{"formula": "VS2O8", "sg": "R3", "case": "N substituting for O (site 8 of 8), 1 in 24", "xc": "revPBE", "net spin moment of the cell [μB]": 2, "largest spin moment on one atom [μB]": 0.989}
{"formula": "SnS2", "sg": "I-42d", "case": "(110) surface, 6.1 Å film", "xc": "GGA-PBEsol", "mean distance to the nearest neighbour [Å]": 2.443, "distance between the film's outermost nuclei [Å]": 3.509, "shortest distance between two atoms [Å]": 2.383}
{"formula": "ordered Ge₀.₁Si₀.₉", "sg": "Cm, #8", "case": "neutral missing Si atom (VSi) (site 5 of 9), 30-atom cell, Si-rich", "xc": "SCAN", "remark": "doubtful: it includes the strain energy of another functional's geometry", "defect formation energy [eV]": 4.0}
{"formula": "zinc metastannate", "sg": "C2/m, #12", "xc": "r²SCAN", "energy of formation [eV per atom]": -1.7}